First-principles data

amorphous InGaZnO4 with 6.9 OH per nm², band of the symmetric Si-C stretch of CH3 bonded to Si (one mode per cell) at the reacting site before the step O-H* + O-SiMe2(NMe2)* → (O)2SiMe2* + HNMe2 (earlier: SiMe2(NMe2)2 binds at O-H and loses NMe2 as HNMe2), 1.2 nm² cell / rev-vdW-DF2 (remark: such values missed their lab check in r2SCAN+rVV10; one small patch, and a learned potential made the glass) / harmonic frequency ω: 668 1/cm
isolated Rh adatom at the A step of stepped Al(111) (square microfacet) / r2SCAN+rVV10 (remark: the adatom is metastable, as it's lower once it enters or rearranges the surface) / ΔE(terrace → step foot): -1.270 eV
Ir segregated to the coincidence interface between Cu(111) and Ru(0001), Γ = 1/0.72 atoms/nm², 13:12 interface supercell, twisted by 16.1°, Ru lattice strained -2.7% and -2.7% / r²SCAN (remark: not checked against measurements; an idealized interface, with no sites tried inside the Ru; the conductor would break within itself first) / impurity segregation energy at the cleaved Ru surface with respect to a substitutional site in the Cu bulk (negative values favour segregation): 1.27 eV
La on Si's site near the interface of SiO2 on the polar faces of 4H-SiC, 0.9 Å into the 4H-SiC from interface 2, the C face, (000-1), of 4H-SiC against SiO2, at a site bonded to 4 C, Fermi level at the VBM of 4H-SiC, against double hcp La and Si / HISS (remark: one site in one model; includes a wider rearrangement of the stack; not converged with the cell's size; a hybrid's energy for a metal is a doubtful reference; not checked against measurements) / defect formation energy E_f for q = -2: 11.00 eV
O vacancy near the interface of amorphous Al2O3 on bixbyite In2O3(001), site in the amorphous Al2O3 film, 4.0 Å off interface 1, CN = 3 (Al) / HSE (remark: one site in one model) / spin-only total magnetic moment of the supercell, charge state +2: 0.00 Bohr magnetons / closest Al–Al distance across the vacancy at charge +2: 3.06 Å
diamond cubic Si [Fd-3m], chromium–gold complex (Cr_i–Au_Si), net magnetization 3 μB (q = 0), 4 μB (q = -1) / DD-r2SCAN + one-dimensional multiphonon theory with HSE06 coupling (remark: from an extrapolated curve; such values missed their lab check badly, and real capture can be far faster) / electron capture cross section by direct multiphonon emission at 300 K for the defect in charge state 0: 3.8e-15 cm²
perovskite cell of 8 BaTiO3 units with 1 of its barium atoms replaced by cadmium, no applied stress, monoclinic Cm / r2SCAN+rVV10 (remark: not checked against measurements; functionals give different space groups) / CN_eff(Cd): 7 / maximum displacement of cadmium atoms from their ideal sites: 0.58 Å / average bond length at the Ti sites: 1.947 Å / shortest Ti–X bond (X = any bonded atom): 1.818 Å / CN_eff(Ti): 5.2 / maximum displacement of titanium atoms from their ideal sites: 0.24 Å
addition channel of the gas-phase VOCl3 + Si2H6 reaction leading to V(SiH3O)(SiH3)Cl3 / transition-state theory with Eckart tunneling on ωB97M-V//ωB97X-D3(BJ) (remark: not checked against measurements; may be far slower at low pressure) / log10(k∞/k_coll) at 100 °C: -21.8 / log10(k∞/k_coll) at 200 °C: -18.4 / log10(k∞/k_coll) at 300 °C: -16.2 / log10(k∞/k_coll) at 400 °C: -14.6
gaseous Zn(OH)(acac), name: (acetylacetonato)(hydroxo)zinc / binary-encounter-Bethe (BEB) theory on G0W0 levels//ωB97X-D3(BJ) (remark: this method missed its lab check) / maximum total ionisation cross section by electron impact: 19.3 Å²
elementary step Ir(hfac)* + H* → Ir* + Hhfac* on the Ir(111) surface, Hhfac: hexafluoroacetylacetone (enol), hfac: hexafluoroacetylacetonate / optB88-vdW//rev-vdW-DF2 (remark: the same calculation in rev-vdW-DF2 missed its lab check; only an estimate, as no saddle converged) / activation barrier with respect to the separately adsorbed reactants: 1.44 eV
initially bare NiAl(110), after adsorbing 26.0 O per nm², 0.92 nm² cell / r2SCAN+rVV10 (remark: a rebuilt layer, which a real surface needn't reach; from a provisional projection) / average ICOHP per intact Al–Ni backbond prior to modification, for raised surface Al coordinated to 4 added O: -1.39 eV / post-modification average ICOHP of the intact back-bonds to Ni from a raised surface Al coordinated to 4 added O: -1.12 eV
bare Cu2O(111), surface Cu atom (bonded to O; 2.8 Å below the adsorbate-free surface's top heavy atom; one of 4 alike) beside reacted AlMe2Cl (split into CH3AlCl (on Cu and O) and CH3O (with O from the slab, with no bond to the surface)), coverage 0.81 per nm² / r2SCAN+rVV10 (remark: another termination may be more stable; the surface is metastable, as it has a lower form; other products may be lower) / d_Cu-O: 1.90 Å
HfSiO4 [I41/amd], F on O's site next to N on O's site, charge -1, spin 1/2, about Cs symmetry, nucleus: Si with 4 O at 1.64 to 1.68 Å and 1 Si at 2.64 Å, 2.64 Å from the atom with the most spin / r2SCAN on HSE06 geometries (remark: this charge is never the stable one) / ∫(ρ↑ − ρ↓) dV over the atom's Voronoi cell: 0.135 electrons
TaP [I41md], free-standing 1.2 nm diameter [100] nanowire, 24 atoms per repeat, as Ta12P12, 300 K, current along the wire / PBEsol on rescaled r2SCAN geometries (remark: not checked against measurements; functionals differ widely on its moments; another spin state competes) / (σ/τ)/(σ/τ)_bulk at equal constant τ: 4.00 / G↑/(G↑ + G↓) in the ballistic limit (↑ = majority spin): 58 %
M-phase (P21/c) Hf0.5Zr0.5O2 (101) film with 8 layers of metal ions and vacuum on both sides, layered Hf/Zr ordering, 2 adsorbed H2O per face, 41 Å² surface cell / one-shot HSE06 on r2SCAN+rVV10 orbitals and geometries (remark: the same calculation in r2SCAN+rVV10 missed its lab check) / surface energy σ (mean of both faces, relative to the crystal and free H2O at 0 K): 0.31 J m⁻² / adsorption energy per H2O relative to the bare film (negative if favorable): -1.693 eV
β-Si3N4(10-10) with 4.5 NH2 and 4.5 NH per nm², band of the wag of NH2 bonded to Hf and Si (mixed with the twist of NH2 bonded to Hf and Si; one mode per cell) at the reacting site after the step N-H* + HfCl4 → N-HfCl3* + HCl, 1.3 nm² cell / r2SCAN+rVV10 (remark: the product may have lower forms) / weight of the assigned motion in the band: 57 %
borosilicate glass with a 4:15 molar ratio of boron to silicon (model composition Si30B8O72), reaction Si-O + HCl → Si-Cl + H-O of one molecule with one Si-O bond, one bond chosen as representative, 1.61 Å long, coordination 4 O at the attacked Si and 2 Si at the leaving O, angle at that O 144° / r2SCAN on r2SCAN+rVV10 geometries (remark: barely checked against measurements; the glass is a bond-switching model; probably about 0.2 eV too low, to judge by coupled cluster on molecules) / reaction barrier measured from the free molecule and the empty glass: 1.79 eV / energy barrier relative to the most stable pre-reaction complex at the bond: 1.98 eV
TiSi [Pnma], substitutional yttrium on the silicon site, Δμi ≤ 0 and vacancy E_f ≥ 0 as the only bounds on the rich limits, no limits from other compounds / optB86b-vdW on r2SCAN geometries (remark: not checked against measurements) / Y impurity formation energy in the Ti-rich limit, referenced to bulk Y: 2.85 eV / Y impurity formation energy in the Si-rich limit, referenced to bulk Y: 4.40 eV
CH2CCC(a) → CH2C(a) + C2(a), CoSi2(110), Co/Si termination / RPBE//rev-vdW-DF2 (remark: the barrier may be too low, as DFT didn't follow the whole path) / forward activation barrier from the adsorbed reactant: 1.64 eV
OH-terminated α-cristobalite SiO2(101) with 4.9 single Si-OH groups per nm², band of the Si-O stretch of OH bonded to Si (mixed with the bend of OH bonded to Si; motion of the slab's own bonds; the lower in wavenumber of 2 such; one mode per cell) at the reacting site after the step O-MoCl4* + N2H4 → O-MoCl3(NHNH2)* + HCl (earlier: MoCl5 binds at O-H and loses Cl as HCl), slab model with a cell area of 1.6 nm² / r2SCAN+rVV10 (remark: not checked against measurements; the product may have lower forms) / integrated IR absorption intensity per cell, polarised along the surface normal: 40 km/mol
O2* → 2 O* on MeCp-precovered Rh(111) (1.9 MeCp nm⁻²), periodic surface cell of 1.57 square nanometres / RPBE//rev-vdW-DF2 (remark: any barrier to entering the layer is left out) / ETS relative to the gas-phase reactant: -0.94 eV
the gas-phase protolysis IrCl3 + (CH3)3CNH2 → Ir((CH3)3CNH)Cl2 + HCl / ωB97M-V//ωB97X-D3(BJ) (remark: this method missed its lab check on transition metals' reaction enthalpies; strong spin-orbit coupling is left out) / molar reaction enthalpy ΔrH at T = 298 K: -50.4 kJ/mol / ΔG of reaction at 100 °C and 1 bar: -35.0 kJ/mol / ΔG of reaction at 200 °C and 1 bar: -30.3 kJ/mol / ΔG of reaction at 300 °C and 1 bar: -25.7 kJ/mol / ΔG of reaction at 400 °C and 1 bar: -21.0 kJ/mol
In2O3 (amorphous), In atom (bonded to 5 O at 2.00 to 2.33 Å), pristine, quenched model 5 / r²SCAN (remark: such values missed their lab check, which had only other elements; a learned potential made the glass) / quadrupole coupling constant C_Q of ¹¹⁵In: -242 MHz / asymmetry parameter of the nuclear quadrupole interaction: 0.39
gaseous Co(allyl)(CO)2, name: (allyl)dicarbonylcobalt / G0W0@ωB97X-D3(BJ)//ωB97X-D3(BJ) (remark: not checked against measurements) / ionization energy of occupied level 1, counted from the highest, degenerate levels grouped: 7.1 eV / ionization energy of occupied level 2, counted from the highest, degenerate levels grouped: 7.7 eV / ionization energy of occupied level 3, counted from the highest, degenerate levels grouped: 8.8 eV / ionization energy of occupied level 4, counted from the highest, degenerate levels grouped: 9.3 eV / ionization energy of occupied level 5, counted from the highest, degenerate levels grouped: 11.6 eV / ionization energy of occupied level 6, counted from the highest, degenerate levels grouped: 13.6 eV
(100) surface of Si0.5Ge0.5 in the 2×1 reconstruction with one F at each end of every dimer, etch step (*Si)GeF3 + *Ge-F → *Si + *Ge + GeF4(g) (GeF4 leaving, with a neighbour's F; once the site has reacted with 2 F2), at the Ge that starts bonded to F at 1.70, F at 1.76, F at 1.76, F at 2.27 and Si at 2.37 Å, whose 2.37 Å bond breaks, 1.22 nm² cell / rev-vdW-DF2//r2SCAN+rVV10 (remark: r2SCAN+rVV10 missed its lab check on barriers; a higher saddle may lie on the way; one random arrangement of the alloy; the saddle covers only a later part of the step) / reaction barrier height: 1.43 eV / overall energy barrier (largest increase from any state to a subsequent one, including desorption): 1.43 eV
the aqueous cleavage of the Si-H bond of Si(SiH3)3-H (a cluster model of silicon) by F⁻, 2 further explicit waters, etchant at 1 mol/L, associative path / LC-ωPBE-D3(BJ)/SMD//B3LYP-D4 (remark: this method missed its lab check) / Gibbs energy of activation at 25 °C taken as the largest increase from the reactants or any preceding minimum: 108.3 kJ/mol / log₁₀(k_TST/s⁻¹) per bond (25 °C, [etchant] = 1 M): -6.2
the reaction Al(CH3)2* + CoCl2* → Al(CH3)2Cl* + CoCl* on Co(0001) / harmonic transition-state theory on optB88-vdW//rev-vdW-DF2 (remark: the same calculation in rev-vdW-DF2 missed its lab check on barriers; the path may rise further; only an estimate, as no saddle converged; a reactant or product has no intact minimum; further bonds break past the saddle) / log10 of the forward reaction rate per site in s⁻¹ at unit coverages and 200 °C: 9.9 / log10 of the forward reaction rate per site in s⁻¹ at unit coverages and 300 °C: 10.3 / log10 of the forward reaction rate per site in s⁻¹ at unit coverages and 400 °C: 10.7
the gas-phase insertion TaH3Cp2 + SiF2 → TaH2(SiHF2)Cp2 / ωB97M-V//ωB97X-D3(BJ) (remark: this method missed its lab check on transition metals' reaction enthalpies) / molar reaction enthalpy ΔrH at T = 298 K: -189.7 kJ/mol / ΔG of reaction at 100 °C and 1 bar: -123.4 kJ/mol / ΔG of reaction at 200 °C and 1 bar: -105.5 kJ/mol / ΔG of reaction at 300 °C and 1 bar: -87.7 kJ/mol / ΔG of reaction at 400 °C and 1 bar: -70.2 kJ/mol
NiSi2 [Fm-3m], random substitution of nickel by platinum, 12.1 defects per 100 lattice sites, i.e. 36% of the Ni sublattice / LDA on PBEsol geometries / DOS at EF: 0.28 states/(eV atom)
AlCl3 adsorbed on Al-terminated γ-TiAl(110) precovered with 6.6 I per nm², periodic surface cell of 1.37 square nanometres / RPBE//rev-vdW-DF2 (remark: the same calculation in rev-vdW-DF2 missed its lab check on clean surfaces; the surface itself rearranges; may include a further rebuilding of the surface; it binds differently on the clean surface) / change in E_ads with respect to the pristine surface (positive = less strongly bound): 1.13 eV
amorphous gallium-zinc oxide (1:1 Ga:Zn), O atom (bonded to 1 Ga and 2 Zn; 3.10 Å from the defect) at an O vacancy (charge +2; the missing O was bonded to 1 Ga and 2 Zn; nearest metals Zn at 1.9 Å, Ga at 2.4 Å, Zn at 2.4 Å, Ga at 2.7 Å and Zn at 2.8 Å) / r²SCAN (remark: such values missed their lab check; a learned potential made the glass; the sign means little, as η is near 1) / nuclear quadrupole coupling constant C_Q of ¹⁷O: 3.26 MHz / asymmetry parameter of the nuclear quadrupole interaction: 0.94
gaseous SnH3(hmds), name: (bis(trimethylsilyl)amido)trihydridotin / binary-encounter-Bethe (BEB) theory on Hartree-Fock orbitals with an ωB97M-V threshold (remark: not checked against measurements) / total EI cross section (10 eV): 0.261 Å² / total EI cross section (12 eV): 0.785 Å² / total EI cross section (15 eV): 3.43 Å² / total EI cross section (20 eV): 10.7 Å² / total EI cross section (30 eV): 20.8 Å² / total EI cross section (50 eV): 28.7 Å²